Compound & Symmetry & Theory & Mean distance from the Eu site to its 16 nearest neighbours [Å] \\
\hline
monoclinic EuCu$_{2}$Sn$_{2}$ & C2/m, monoclinic & GGA-PBEsol & 3.439 \\